According to DFT-r2SCAN, YScTl2Se4 (space group P2/m) has a calculated smallest direct gap of 1.171 eV.

At the DFT-HSE06 level, InScO3 (space group Pmn21, no. 31) (in the YScO3 lattice) shows a calculated smallest direct gap of 3.574 eV.

According to HSE06@PBE, Ga3In3P5As (space group P3m1, no. 156) has a calculated smallest direct gap of 1.334 eV.

According to r²SCAN-L, C4H6N4O3S2 (space group P-1, no. 2) has a calculated smallest direct gap of 3.404 eV.

According to DFT-HSE06, In2GeCl6 (space group P-3m1, no. 164) has a calculated smallest direct gap of 2.929 eV.

At the DFT-HSE06 level, Ga4InN2As3 (space group Imm2, no. 44) shows a calculated smallest direct gap of 0.291 eV.

At the mBJ level, C6H8N10O10 (space group P-1, no. 2) (pressure: 6 GPa) shows a calculated smallest direct gap of 2.683 eV.

According to MS1, Al4ZnMgO8 (space group F-43m, no. 216) (pressure: 8 GPa) has a calculated smallest direct gap of 5.330 eV.

According to WC, AuAgAl2O4 (space group P-6m2, no. 187) has a calculated smallest direct gap of 1.828 eV.

According to RS-DDH, C2H4O2SSe (space group Pc, no. 7) has a calculated smallest direct gap of 5.881 eV.

According to GW (G₀W₀@PBEsol), CdSnMg2Se4 (space group C2/m, no. 12) (+0.75% biaxial strain parallel to (010)) has a calculated smallest direct gap of 2.086 eV.

At the HSE06+D3 level, C4H4Cl2 (space group P-1, no. 2) shows a calculated smallest direct gap of 3.905 eV and a hole mass (harmonic mean over directions) of 3.343 m_e.